Computed values

At the PET-OMat-S (machine-learned potential) level, NiPd (space group Pm-3m) (remark: doubtful: the cell is unstable against strain in DFT) shows an elastic stiffness coefficient c11 of 147.2 GPa, an elastic stiffness coefficient c12 of 181.7 GPa and an elastic stiffness coefficient c44 of 118.2 GPa.
At the PET-OMAD-S (machine-learned potential) level, Si2TaZn (space group P4/mmm) shows an elastic stiffness coefficient c11 of 133.3 GPa, an elastic stiffness coefficient c12 of 161.4 GPa, an elastic stiffness coefficient c13 of 122.6 GPa, an elastic stiffness coefficient c33 of 249.2 GPa and an elastic stiffness coefficient c44 of 86.72 GPa.
At the DFT (PBEsol) level, As2B4NP (space group P-4m2) (remark: doubtful: the cell is unstable against strain in DFT) shows an elastic stiffness coefficient c11 of 389.0 GPa, an elastic stiffness coefficient c12 of 37.12 GPa, an elastic stiffness coefficient c13 of 91.77 GPa, an elastic stiffness coefficient c33 of 353.3 GPa and an elastic stiffness coefficient c44 of -401.0 GPa.
At the PET-OMat-S (machine-learned potential) level, GaMo2Ti (space group P4/mmm) (remark: doubtful: the cell is unstable against strain in DFT) shows an elastic stiffness coefficient c11 of 211.2 GPa, an elastic stiffness coefficient c12 of 229.8 GPa, an elastic stiffness coefficient c13 of 121.9 GPa, an elastic stiffness coefficient c33 of 263.8 GPa and an elastic stiffness coefficient c44 of 76.83 GPa.
At the HISS level, MgSnHg2S4 (space group I-42m) (remark: doubtful: the cell is unstable against strain in DFT) shows an elastic stiffness coefficient c11 of 70.35 GPa, an elastic stiffness coefficient c12 of 55.37 GPa, an elastic stiffness coefficient c13 of 49.99 GPa, an elastic stiffness coefficient c33 of 60.44 GPa and an elastic stiffness coefficient c44 of -24.62 GPa.
According to DFT (PBEsol), AuBiO4 (space group I-4) (remark: doubtful: the cell is unstable against strain in DFT) has an elastic stiffness coefficient c11 of 81.62 GPa, an elastic stiffness coefficient c12 of -12.29 GPa, an elastic stiffness coefficient c13 of 29.05 GPa, an elastic stiffness coefficient c33 of 41.81 GPa and an elastic stiffness coefficient c44 of 6.90 GPa.
At the PET-MAD-S 1.6 (machine-learned potential) level, NaKSeS (space group P3m1) (remark: doubtful: the cell is unstable against strain in DFT) shows an elastic stiffness coefficient c11 of 37.10 GPa, an elastic stiffness coefficient c12 of 30.01 GPa, an elastic stiffness coefficient c13 of -2.16 GPa, an elastic stiffness coefficient c33 of 61.27 GPa and an elastic stiffness coefficient c44 of -3.63 GPa.
According to r2SCAN meta-GGA, CsNaSe (space group P4_2/mmc) (remark: doubtful: the cell is unstable against strain in DFT) has an elastic stiffness coefficient c11 of 22.27 GPa, an elastic stiffness coefficient c12 of 17.55 GPa, an elastic stiffness coefficient c13 of 10.08 GPa, an elastic stiffness coefficient c33 of 27.10 GPa and an elastic stiffness coefficient c44 of -11.81 GPa.